DFT results

substitutional Cl at the O site in low-density amorphous InGaZnO4 (ρ = 4.75 g/cm³), O site originally coordinated by three Zn at 1.95, 2.00 and 2.05 Å and one In at 2.06 Å
functional: r2SCAN
remark: a learned potential made the glass; not checked against measurements; one site in one model; includes a lasting rearrangement of the glass; in a larger cell the conduction band may take its electrons
transition level below conduction band (+1/-1): -0.33 eV